Calculated properties

| crystal | symmetry | system | theory | remark | result |
|---|---|---|---|---|---|
| AlN | - | ε = +3% along [11$\bar{2}$0], all other strain components zero | MEAM (force field) | - | energy relative to the unstrained structure 8.438 meV atom⁻¹; tension-positive uniaxial stress 8.088 GPa |
| Si$_{2}$COS | Cc | uniaxially strained by -1.6% along [010] | SevenNet-l3i5+D3(BJ) (machine-learned potential) | - | energy relative to the unstrained structure 0.768 meV atom⁻¹; tension-positive uniaxial stress -0.985 GPa |
| ordered Sn$_{0.25}$Ge$_{0.75}$ | R3m | -1% (0001) biaxial strain | GGA-PBEsol | - | energy relative to the unstrained structure 2.344 meV atom⁻¹; ⟨σ$_{∥}$⟩ (tension positive) -1.386 GPa |
| MgAg2In | Fm-3m | -1.5% uniaxial strain along [111] | GGA-PBE | - | energy relative to the unstrained structure 1.752 meV atom⁻¹; tension-positive uniaxial stress -1.937 GPa |
| 2H-BaMnO3 | P63/mmc | +1% biaxial strain in the (10-10) plane | SevenNet-0 (machine-learned potential) | not the ground state | energy relative to the unstrained structure 1.524 meV atom⁻¹; ⟨σ$_{∥}$⟩ (tension positive) 1.664 GPa |
| ordered Ga$_{0.75}$Al$_{0.25}$Sb | P3m1 | sheared by +2.25% between the [1$\bar{1}$00] and [11$\bar{2}$0] axes | GGA-PBEsol | - | energy relative to the unstrained structure 1.543 meV atom⁻¹; shearing stress (τ) 0.680 GPa |
| kesterite Cu$_{2}$ZnSnSe$_{4}$ | I$\bar{4}$ | -2.25% (001) biaxial strain | GGA-PBEsol | - | energy relative to the unstrained structure 5.551 meV atom⁻¹ |
| Ba2OS | R-3m | +2% biaxial strain in the (0001) plane | LDA | - | energy relative to the unstrained structure 5.804 meV atom⁻¹; ⟨σ$_{∥}$⟩ (tension positive) 1.903 GPa |